{"compound": "monoclinic C2H8CdCl3N", "space_group": "P2_1/c", "method": "r²SCAN+rVV10", "mean Bader charge on nitrogen atoms [e]": -1.10, "mean Bader charge on hydrogen atoms [e]": 0.18, "mean Bader charge on cadmium atoms [e]": 1.20, "mean Bader charge on carbon atoms [e]": 0.26, "mean Bader charge on chlorine atoms [e]": -0.68}
{"compound": "orthorhombic CsKHfO3", "space_group": "Cmcm", "method": "r2SCAN meta-GGA", "mean Bader charge on cesium atoms [e]": 0.83, "mean Bader charge on potassium atoms [e]": 0.83, "mean Bader charge on hafnium atoms [e]": 2.54, "mean Bader charge on oxygen atoms [e]": -1.40}
{"compound": "triclinic C16H12N2S3", "space_group": "P-1", "method": "r²SCAN+rVV10", "mean Bader charge on carbon atoms [e]": 0.07, "mean Bader charge on hydrogen atoms [e]": 0.08, "mean Bader charge on nitrogen atoms [e]": -1.28, "mean Bader charge on sulfur atoms [e]": 0.16}
{"compound": "orthorhombic VWO4", "space_group": "Pbcn", "method": "r²SCAN+U", "mean Bader charge on vanadium atoms [e]": 1.95, "mean Bader charge on tungsten atoms [e]": 2.91, "mean Bader charge on oxygen atoms [e]": -1.21}
{"compound": "Cd3PAt3", "space_group": "Pm", "method": "r²SCAN+rVV10", "mean Bader charge on cadmium atoms [e]": 0.65, "mean Bader charge on phosphorus atoms [e]": -0.80, "mean Bader charge on astatine atoms [e]": -0.38}
{"compound": "orthorhombic C8H18BrLiN2O4", "space_group": "Fdd2", "method": "r²SCAN+rVV10", "mean Bader charge on lithium atoms [e]": 0.91, "mean Bader charge on carbon atoms [e]": 0.62, "mean Bader charge on oxygen atoms [e]": -1.32, "mean Bader charge on nitrogen atoms [e]": -1.10, "mean Bader charge on hydrogen atoms [e]": 0.13, "mean Bader charge on bromine atoms [e]": -0.77}
{"compound": "monoclinic Ca2Cu7Ga3", "space_group": "P2/m", "method": "r2SCAN meta-GGA", "mean Bader charge on calcium atoms [e]": 1.39, "mean Bader charge on copper atoms [e]": -0.32, "mean Bader charge on gallium atoms [e]": -0.17}
{"compound": "orthorhombic CuAlCl4", "space_group": "Pna2_1", "method": "r²SCAN+rVV10", "mean Bader charge on copper atoms [e]": 0.66, "mean Bader charge on aluminum atoms [e]": 2.45, "mean Bader charge on chlorine atoms [e]": -0.78}
{"compound": "LaAu9Zn3", "space_group": "C2/m", "method": "r2SCAN meta-GGA", "mean Bader charge on lanthanum atoms [e]": 1.78, "mean Bader charge on gold atoms [e]": -0.39, "mean Bader charge on zinc atoms [e]": 0.57}
{"compound": "triclinic C12H8Cl3NO2S", "space_group": "P-1", "method": "r²SCAN+rVV10", "mean Bader charge on carbon atoms [e]": 0.05, "mean Bader charge on hydrogen atoms [e]": 0.15, "mean Bader charge on oxygen atoms [e]": -1.39, "mean Bader charge on nitrogen atoms [e]": -1.46, "mean Bader charge on sulfur atoms [e]": 3.19, "mean Bader charge on chlorine atoms [e]": -0.24}
{"compound": "Ru2Ir", "space_group": "Cm", "method": "r2SCAN meta-GGA", "mean Bader charge on ruthenium atoms [e]": 0.14, "mean Bader charge on iridium atoms [e]": -0.28}
{"compound": "orthorhombic La2YAl3", "space_group": "Cmmm", "method": "r2SCAN meta-GGA", "mean Bader charge on lanthanum atoms [e]": 1.06, "mean Bader charge on yttrium atoms [e]": 1.40, "mean Bader charge on aluminum atoms [e]": -1.17}
{"compound": "hexagonal Co6NiP4", "space_group": "P-6m2", "method": "r2SCAN meta-GGA", "mean Bader charge on cobalt atoms [e]": 0.20, "mean Bader charge on nickel atoms [e]": 0.38, "mean Bader charge on phosphorus atoms [e]": -0.39}
{"compound": "hexagonal BaGa2O4", "space_group": "P6_3", "method": "r2SCAN meta-GGA", "mean Bader charge on barium atoms [e]": 1.64, "mean Bader charge on gallium atoms [e]": 1.91, "mean Bader charge on oxygen atoms [e]": -1.37}
{"compound": "La2Fe3", "space_group": "P-3m1", "method": "r²SCAN+rVV10", "mean Bader charge on lanthanum atoms [e]": 0.77, "mean Bader charge on iron atoms [e]": -0.51}
{"compound": "tetragonal LaCo2Si2", "space_group": "P4/nmm", "method": "r2SCAN meta-GGA", "mean Bader charge on lanthanum atoms [e]": 1.49, "mean Bader charge on cobalt atoms [e]": -0.60, "mean Bader charge on silicon atoms [e]": -0.15}
{"compound": "trigonal Ra3CdGe2O8", "space_group": "P-3m1", "method": "r2SCAN meta-GGA", "mean Bader charge on radium atoms [e]": 1.64, "mean Bader charge on cadmium atoms [e]": 1.37, "mean Bader charge on germanium atoms [e]": 2.37, "mean Bader charge on oxygen atoms [e]": -1.38}
{"compound": "monoclinic CaVBr4", "space_group": "C2/m", "method": "r²SCAN+U+rVV10", "mean Bader charge on calcium atoms [e]": 1.54, "mean Bader charge on vanadium atoms [e]": 1.35, "mean Bader charge on bromine atoms [e]": -0.72}
{"compound": "orthorhombic Tl4PbI6", "space_group": "Pbam", "method": "r²SCAN+rVV10", "mean Bader charge on thallium atoms [e]": 0.59, "mean Bader charge on lead atoms [e]": 1.00, "mean Bader charge on iodine atoms [e]": -0.56}
{"compound": "orthorhombic Sr2ZnPdO5", "space_group": "Cmc2_1", "method": "r2SCAN meta-GGA", "mean Bader charge on strontium atoms [e]": 1.60, "mean Bader charge on zinc atoms [e]": 1.24, "mean Bader charge on palladium atoms [e]": 1.36, "mean Bader charge on oxygen atoms [e]": -1.16}
{"compound": "monoclinic C14H10F4I2N6", "space_group": "P2_1/c", "method": "r²SCAN+rVV10", "mean Bader charge on carbon atoms [e]": 0.55, "mean Bader charge on hydrogen atoms [e]": 0.24, "mean Bader charge on nitrogen atoms [e]": -1.31, "mean Bader charge on iodine atoms [e]": 0.29, "mean Bader charge on fluorine atoms [e]": -0.69}
{"compound": "La3Ni2PtSn3", "space_group": "P-62m", "method": "r2SCAN meta-GGA", "mean Bader charge on lanthanum atoms [e]": 1.35, "mean Bader charge on nickel atoms [e]": -0.91, "mean Bader charge on platinum atoms [e]": -1.42, "mean Bader charge on tin atoms [e]": -0.27}
{"compound": "hexagonal VMoGaC", "space_group": "P-6m2", "method": "r2SCAN meta-GGA", "mean Bader charge on vanadium atoms [e]": 1.22, "mean Bader charge on molybdenum atoms [e]": 0.83, "mean Bader charge on gallium atoms [e]": -0.43, "mean Bader charge on carbon atoms [e]": -1.62}
{"compound": "YbAsO4", "space_group": "I41/amd", "method": "r2SCAN meta-GGA", "mean Bader charge on ytterbium atoms [e]": 2.28, "mean Bader charge on arsenic atoms [e]": 2.85, "mean Bader charge on oxygen atoms [e]": -1.28}